Computed values

| Formula | Space group | System | measured | Theory | Remark | Compression modulus [GPa] |
|---|---|---|---|---|---|---|
| barium iron lead oxide (Ba2FePbO6) | #225 | - | - | GGA-PBEsol | not the ground state | 135 |
| Sr2AsI | #166 | - | - | r2SCAN meta-GGA | - | 29 |
| magnesium nickel tantalum oxide (MgNi2TaO6) | #146 | - | - | CHGNet 0.3.0 (machine-learned potential) | - | 101 |
| Ge2SnS3 | #164 | - | - | GGA-PBEsol | - | 68 |
| Sn3Si4C2Ge5 | R3m | - | - | PET-OMAD-S (machine-learned potential) | - | 76 |
| Mg-Li compound MgLi8 | #139 | - | - | PET-OMAD-S (machine-learned potential) | doubtful: it relaxed to a cell whose proportions differ from the given one's by over 8% | 16 |
| niobium titanium bismuth antimonide (Nb2Ti2BiSb) | #107 | - | - | HSE06 hybrid DFT | - | 104 |
| calcium iridium oxide (Ca6IrO) | #162 | - | - | GGA-PBEsol | - | 24 |
| In4Ga2Sb3As3 | P-4m2 | - | - | SG4 | - | 52 |
| rutile SnO2 | P42/mnm | - | bulk modulus 205 GPa | rigid-ion Morse (force field) | - | 214 |
| Ta-Cu compound TaCu | #67 | lattice fixed to that of TaAu | - | MACE-MPA-0 (machine-learned potential) | - | 48 |
| tin cadmium sulfide (SnCdS2) | #164 | - | - | PET-OMat-S (machine-learned potential) | - | 61 |
| NbCrMo2C2N2 | #164 | - | - | MACE-MPA-0 (machine-learned potential) | - | 381 |
| vanadium niobium titanium nitride (VNb2TiN4) | #156 | - | - | MACE-MPA-0 (machine-learned potential) | - | 333 |
| Lu9Al3SO2 | #164 | - | - | HSE06 hybrid DFT | - | 84 |
| SrCu3Sn4O12 | Im-3 | - | - | r2SCAN meta-GGA | - | 197 |
| Li-Cu compound Li3Cu7 | #12 | - | - | PET-MAD-S 1.6 (machine-learned potential) | - | 91 |
| lead cadmium tin sulfide (PbCdSnS3) | #156 | - | - | PET-OMAD-S (machine-learned potential) | - | 63 |
| Mg2AsBiO6 | #146 | lattice fixed to that of Mg2ScBiO6 | - | GGA-PBEsol | - | 134 |
| strontium calcium iron nitride (SrCaFeN2) | #12 | - | - | PET-OMat-S (machine-learned potential) | not the ground state | 46 |
| Zr4TiC2Se | #187 | - | - | GGA-PBEsol | - | 137 |
| ordered In0.625Ga0.375As | #12 | - | - | GGA-PBEsol | - | 75 |
| Ir-Co compound IrCo4 | #87 | - | - | PET-OMat-S (machine-learned potential) | - | 136 |
| lithium lutetium nickel silicide (LiLuNiSi) | #216 | lattice fixed to that of LiScNiSi | - | MACE-MPA-0 (machine-learned potential) | - | 165 |